Calculated properties

Crystal	Space group	Case	Theory	Shear elastic modulus [GPa]	E [GPa]
magnesium ruthenium iridium oxide Mg$_2$RuIrO$_6$	R3, no. 146	-	r²SCAN	92	242
Li2VHO2	P-3m1	-	r²SCAN	68	162
WTe$_2$O$_7$	Pmn2$_1$, no. 31	-	r2SCAN+D4	18	44
technetium ruthenium silicide TcRuSi	I4mm, no. 107	-	GGA-PBEsol	153	392
BaMoO$_2$F	P4/mmm, no. 123	-	r2SCAN+U	65	168
LiGaGeSi4As2	P3m1	-	r2SCAN+rVV10	18	48
scandium niobium selenide ScNb$_3$Se$_6$	P6$_3$22, no. 182	-	r2SCAN+rVV10	56	136
MoRuP	Pnma	-	r²SCAN	124	324
scandium zirconium titanium nitride Sc$_3$ZrTiN$_5$	R3m, no. 160	-	r²SCAN	178	427
Sr18PdTi6Ge2O36	Fmmm	-	r²SCAN	81	202
Fe-Ni compound Fe$_2$Ni	P$\bar{3}$m1, no. 164	-	r²SCAN	61	166
OsAsS	P2$_1$, no. 4	-	r2SCAN+rVV10	126	308
alpha-cadmium diphosphide	-	-	r²SCAN	30	78
TiSeS	P-3m1	-	r2SCAN+rVV10	26	63
Mg$_3$Al$_4$C$_4$Se	R$\bar{3}$m, no. 166	-	r²SCAN	82	202
lithium cobalt gallium oxide LiCo$_4$GaO$_8$	P6$_3$mc, no. 186	-	r2SCAN+U	112	289
scandium germanide Sc$_5$Ge$_3$	P6$_3$/mcm, no. 193	-	r²SCAN	73	172
PdO2	Pnnm	-	r²SCAN	93	243
nickel platinum oxide NiPt$_3$O$_6$	Cmmm, no. 65	-	r2SCAN+U	75	202
Ca3MgB8O16	P21	-	r²SCAN	105	262
titanium vanadium carbide TiV$_2$C$_3$	P$\bar{3}$m1, no. 164	-	GGA-PBEsol	218	529
osmium silver boride Os$_2$AgB$_3$	P$\bar{3}$m1, no. 164	-	r2SCAN+rVV10	122	312
ZrAl3C3	P63/mmc	-	GGA-PBEsol	146	350
tantalum chromium silicide Ta$_4$CrSi$_3$	I4/mcm, no. 140	spin-restricted	r²SCAN	128	325